Calculated properties

Pr2Zn3Ge6 (space group Cmcm) / DFT-r2SCAN / mean interband ε2 from 800 to 2500 nm 27
TiTaCo2 (space group P4/mmm) / DFT-r2SCAN / mean interband ε2 from 800 to 2500 nm 25
cubic intermetallic HfAuZn2 (space group F-43m) / DFT-r2SCAN / mean interband ε2 from 800 to 2500 nm 14
Sr2IrB10 (space group Pbam) / DFT-r2SCAN / mean interband ε2 from 800 to 2500 nm 8.5
hexagonal Y3AuAl3Ge2 (yttrium gold aluminum germanide) (space group P-62m) / DFT-r2SCAN / mean interband ε2 from 800 to 2500 nm 29
orthorhombic intermetallic MoCr (space group Imma) / DFT-r2SCAN / mean interband ε2 from 800 to 2500 nm 28
tetragonal intermetallic TiRh3Zn2 (space group P4/mmm) / DFT-r2SCAN / mean interband ε2 from 800 to 2500 nm 34
tetragonal intermetallic NbZn2Ga (space group P4/mmm) / DFT-r2SCAN / mean interband ε2 from 800 to 2500 nm 11